Calculations on monoclinic MgCu2SiTe4 [Pc] with r2SCAN+rVV10 yield a net magnetic moment μ of 0.00 μ_B/atom.